artroeite (PbAl(OH)2F3) by r2SCAN shifted to the HSE06 gap + spin-orbit coupling → long-wavelength refractive index 1.71, electronic part of the relative permittivity (εel) 2.94, 589 nm refractive index 1.74, long-wavelength refractive-index anisotropy 0.022, optical anisotropy Δn (589 nm) 0.026, Abbe number (νd) 39; vs observed: refractive index 1.629 (artroeite, single crystal, at 589 nm, least principal value)
AsS2 (P2_1) by HSE → calculated energy band gap 2.06 eV
LaMg4Zn2 (P4_2/mnm) by r²SCAN → absorptive part of the interband relative permittivity at 3 eV 9.8, absorptive part of the interband relative permittivity at 5 eV 3.8
EuRu2Si2 (I4/mmm) by r²SCAN → bulk modulus K 113 GPa